HSE06 hybrid DFT run on RhSi3P3 (100) surface [No. 4], top layer Si2P, then P, from the bulk band edges finished: ionization energy = 5.85 eV
r2SCAN meta-GGA run on Sr3Al4O9 (100) surface [No. 2], top layer O, then Sr, from the bulk band edges finished: ionization energy = 5.45 eV
r2SCAN+rVV10 run on C18H10CuN4O4 (01-2) surface [No. 2], top layer H (out of OH2), then H, C, OH (out of OH2) and NH, from the bulk band edges finished: ionization energy = 6.09 eV
r2SCAN meta-GGA run on BaB2O4 (11-20) surface [No. 161], top layer O, then O and 2 Ba, from the bulk band edges finished: ionization energy = 5.75 eV
r2SCAN meta-GGA run on Zn(N3)2 (100) surface [No. 5], top layer N, then N, N and Zn, from the bulk band edges finished: ionization energy = 8.20 eV
HSE06 hybrid DFT run on BaZrF6 [Cmme], (110) surface, ending in 2 F over F, from the bulk band edges finished: ionization energy = 10.19 eV
r2SCAN meta-GGA run on Cs3YF6 (112) surface [No. 139], top layer F, then 2 F, from the bulk band edges finished: ionization energy = 7.34 eV
HSE06 hybrid DFT run on AgVP2S6 [P2/c], (010) surface, ending in Ag over 2 S, from the bulk band edges finished: ionization energy = 6.16 eV
HSE06 hybrid DFT run on Cs2TlBr5 (101) surface [No. 62], top layer CsTlBr, then Br, from the bulk band edges finished: ionization energy = 6.46 eV
HSE06 hybrid DFT run on LaSb5O12 (10-14) surface [No. 166], top layer a half layer of Sb, then SbO, from the bulk band edges finished: ionization energy = 7.38 eV
HSE06 hybrid DFT run on calcite CaCO3 [R-3c], (10-11) surface, ending in half a plane of CaO2 over CO, from the bulk band edges finished: ionization energy = 7.33 eV
r2SCAN meta-GGA run on ordered GaAs0.875P0.125 (100) surface [No. 216], top layer a half layer of Ga, then As3P, from the bulk band edges finished: ionization energy = 4.82 eV